Calculated properties

Mg$_5$PdAl [P4/mmm], with the lattice vectors of Mg$_5$PdIn / HSE / electronic DOS in a window of about ±0.2 eV centered on the Fermi energy 0.307 states/eV per atom
Rh$_2$Ni$_2$AsP [P4mm] / HSE / electronic DOS in a window of about ±0.2 eV centered on the Fermi energy 0.099 states/eV per atom
Hf$_2$NbC$_3$ [P-3m1] / OFR2 / electronic DOS in a window of about ±0.2 eV centered on the Fermi energy 0.264 states/eV per atom
VSe2 [R-3m], on the lattice of TaSe2 / rVV10+SOC / electronic DOS in a window of about ±0.2 eV centered on the Fermi energy 0.629 states/eV per atom / maximum site-projected spin moment 1.163 Bohr magnetons / maximum absolute local orbital moment 0.018 Bohr magnetons
CaRhP [P-6m2] / HSE (remark: doubtful) / electronic DOS in a window of about ±0.2 eV centered on the Fermi energy 0.641 states/eV per atom
RuSe2 [P42/mnm] / WC / electronic DOS in a window of about ±0.2 eV centered on the Fermi energy 0.514 states/eV per atom
PbSi$_3$C$_3$Sn [Pm], under biaxial strain of +2% in the (001) plane / AM05 / electronic DOS in a window of about ±0.2 eV centered on the Fermi energy 0.289 states/eV per atom / ΔE vs. the undeformed cell 7.874 meV atom⁻¹ / average of the two in-plane principal stresses (tension taken as positive) 3.906 GPa
Mg$_4$RhAg [P4/mmm] / r²SCAN / electronic DOS in a window of about ±0.2 eV centered on the Fermi energy 0.267 states/eV per atom / Drude plasma energy ħω_p averaged over directions 5.904 eV / ħω_p,ab 6.161 eV / ω$_p$ ∥ c 5.351 eV / product of resistivity and electron mean free path, averaged over directions 14.17 10⁻¹⁶ Ω m² / basal-plane ρλ 13.09 10⁻¹⁶ Ω m²
IrAl$_3$ [P2/c], with the lattice vectors of AgAl$_3$ / rev-vdW-DF2 / electronic DOS in a window of about ±0.2 eV centered on the Fermi energy 0.425 states/eV per atom
SrPdAuAg [I-4m2] / PBEsol+SOC / electronic DOS in a window of about ±0.2 eV centered on the Fermi energy 0.272 states/eV per atom / average Fermi velocity 8.087 10⁵ m/s
Hf2TiTe6 [P-3m1] / r²SCAN+rVV10+SOC / electronic DOS in a window of about ±0.2 eV centered on the Fermi energy 0.312 states/eV per atom
BaZnSi$_3$ [I4mm], with the lattice vectors of BaZnAl$_3$ / WC / electronic DOS in a window of about ±0.2 eV centered on the Fermi energy 0.444 states/eV per atom
Zr6BSi2 [P-62m] / DFT-LDA / electronic DOS in a window of about ±0.2 eV centered on the Fermi energy 0.853 states/eV per atom
KTiF$_2$Cl$_2$ [P4/mmm] / GGA-PBEsol / electronic DOS in a window of about ±0.2 eV centered on the Fermi energy 0.407 states/eV per atom / spin polarization near the Fermi level 99.89 % / modulus of rigidity (Hill average) 25.16 GPa / Hill-averaged Young's modulus 64.81 GPa / C11 152.9 GPa / C12 15.14 GPa
Ti$_2$PdNi$_3$Al$_2$ [P-4m2] / SCAN+rVV10 / electronic DOS in a window of about ±0.2 eV centered on the Fermi energy 0.759 states/eV per atom
TaSiCSn [R3m] / HSE / electronic DOS in a window of about ±0.2 eV centered on the Fermi energy 0.514 states/eV per atom / average Fermi velocity 4.412 10⁵ m/s
Ti$_2$Te [I4/mmm] / TM / electronic DOS in a window of about ±0.2 eV centered on the Fermi energy 0.727 states/eV per atom / average Fermi velocity 3.955 10⁵ m/s
Hf$_5$Ag [P4/mmm] / MS2 / electronic DOS in a window of about ±0.2 eV centered on the Fermi energy 1.006 states/eV per atom
Sr2AgZn [Fm-3m] / PBEsol+SOC / electronic DOS in a window of about ±0.2 eV centered on the Fermi energy 0.842 states/eV per atom / average Fermi velocity 5.027 10⁵ m/s
ZnNi [R-3m] / MS0 / electronic DOS in a window of about ±0.2 eV centered on the Fermi energy 0.665 states/eV per atom
GaGe [Cm] / optB88-vdW / electronic DOS in a window of about ±0.2 eV centered on the Fermi energy 0.244 states/eV per atom / average Fermi velocity 9.577 10⁵ m/s
InAlSe$_2$Te [Cm], under biaxial strain of -0.8% in the (001) plane / TM / electronic DOS in a window of about ±0.2 eV centered on the Fermi energy 0.078 states/eV per atom
Co2NiCdN [P4/mmm] / r²SCAN+SOC / electronic DOS in a window of about ±0.2 eV centered on the Fermi energy 0.447 states/eV per atom / maximum site-projected spin moment 1.463 Bohr magnetons / maximum absolute local orbital moment 0.027 Bohr magnetons
Sr$_2$HfZrP$_4$ [P2/m] / GGA-PBEsol / electronic DOS in a window of about ±0.2 eV centered on the Fermi energy 0.152 states/eV per atom / modulus of rigidity (Hill average) 52.75 GPa / Hill-averaged Young's modulus 130.6 GPa / Poisson's ratio (Voigt–Reuss–Hill average) 0.238 / polycrystalline P-wave velocity 5.344 km s⁻¹ / S-wave velocity of the polycrystalline material 3.135 km s⁻¹